Computed values

| Formula | Space group | Theory | Result |
|---|---|---|---|
| BeAg2SnTe4 | I-4 | DFT (PBEsol) | θD from the mean sound velocity 188.0 K |
| ordered Mg0.2Zn0.8Se | I-4m2 | PET-MAD-S 1.6 (machine-learned potential) | atomic volume 23.4 Å³ per atom |
| Ti3TaC2As2 | P3m1 | DFT (PBEsol) | lowest Γ-point phonon frequency excluding acoustic modes (imaginary reported as negative) 110.6 1/cm; phonon-limited basal-plane resistivity at room temperature 58.82 uOhm cm; phonon-limited electrical resistivity ρc at room temperature 45.35 uOhm cm; EPC constant λ 0.599; electron mean free path at room temperature 3.402 nm |
| Sr2SbBr | P4/mmm | r2SCAN meta-GGA | lowest Γ-point phonon frequency excluding acoustic modes (imaginary reported as negative) 47.24 1/cm |